Calculated properties

Crystal & Space group & System & Functional & Remark & Unstable stacking fault energy (relaxed only along the normal) [mJ/m²] & Fraction of the slip at the energy's maximum (relaxed only along the normal) & Greatest restoring stress (relaxed only along the normal) [GPa] & Fault energy after the whole slip (relaxed only along the normal) [mJ/m²] \\
\hline
TiN & Fm-3m & shear displacement of 1/6[-1-12] across the (111) slip plane & r²SCAN & not checked against measurements & 1673 & 0.6 & 26.73 & 1082 \\